Simulation summary

a freestanding (112)-oriented tetragonal HfO<sub>2</sub> (P42/nmc) thin film with a thickness of 8 cation layers (indexed with a = 3.6 Å, b = 3.6 Å, c = 5.2 Å, coverage of 2 H<sub>2</sub>O per 36 Å² on each surface) was studied in r2SCAN+rVV10 (remark: not checked against measurements; it may have no barrier to the lower form; sensitive to the arrangement of H; only metastable; the k-mesh can miss a band edge), where its ionisation energy (mean of both faces) equals 5.79 eV, its electron affinity (mean of both faces) equals 1.26 eV and its computed band gap (counting any surface states) equals 4.53 eV.
a free-standing (001) film of 6 cation layers cut from polar orthorhombic (Pca21) Hf0.5Zr0.5O2 (polar axis c, Hf and Zr in alternate planes, with 1 × (OH⁻ added on the positive face and H⁺ added on the negative face) per 26 Å² cell) was studied in r2SCAN+rVV10 (remark: the same calculation in HSE06 missed its lab check; sensitive to the arrangement of H; the k-mesh can miss a band edge), where its ionisation energy (from the bulk band edge, polarization's positive face) equals 6.84 eV and its ionisation energy (from the bulk band edge, polarization's negative face) equals 6.71 eV.
Within one-shot HSE06 on r2SCAN+rVV10 orbitals and geometries, a freestanding (110)-oriented ZrO<sub>2</sub> thin film 8 cation layers thick, cut from the ferroelectric orthorhombic Pca2_1 phase (P ∥ c, 2 × (O → 2 F) per face, 37 Å² cell) (remark: not checked against measurements; the k-mesh can miss a band edge) is found to have an ionisation energy (mean of both faces) of 10.31 eV, an electron affinity (mean of both faces) of 4.52 eV and a computed band gap (counting any surface states) of 5.79 eV.